First-principles data

MACE-MPA-0 (machine-learned potential) run on Ni4Al (Imma), (001) surface, 5.9 Å film finished: γ_surf = 2.4 J/m²
MS0 run on lithium chloride (F4̄3m), neutral Cl vacancy, in the chlorine-rich limit, using a cell of 54 atoms (remark: doubtful: it includes the strain energy of another functional's geometry) finished: E_form = 4.9 eV
PBEsol run on ReWS₄, freestanding sheet finished: E_form = -0.6 eV per atom
r2SCAN run on ScY₃Mg₂ (P4/mmm), (101)-oriented surface, 7.0 Å slab finished: average DOS within approximately ±0.2 eV of the Fermi level = 1.476 states/eV per atom
PBEsol run on InZnCsP₂ (C2/m) finished: computed minimum vertical band gap = 0.966 eV
PBEsol+SOC run on ZnNdAsO (P4/nmm), (101)-oriented surface, 3.6 Å slab finished: conduction band minimum below the vacuum level = 3.8 eV
PBEsol run on Ga₃AlAg₈ (Cm) finished: volume per atom = 16 Å³ per atom
AM05 run on Zn₃Cd₂S₄Se (I4̄m2), (100)-oriented surface, 5.9 Å slab (remark: doubtful: it includes the strain energy of another functional's geometry) finished: γ_surf = 0.5 J/m²